Simulation summary

## short-circuited Pt(111)/wurtzite Al0.67Sc0.33N(0001)/Pt(111) capacitor, 8 cation planes thick, ordered alloy with zigzag chains of the rarer cation, fcc Pt strained to fit the film, abrupt single-domain model, with 1 N removed and 1 O added for each outermost cation at its top interface, polarized toward the top interface
RPBE on r2SCAN+rVV10 geometries results
remark: not checked against measurements; includes any change in the interface's reconstruction
energy change from the stoichiometric interface (relative to N2 and O2 at 0 K, uncorrected): -2.91 eV per N replaced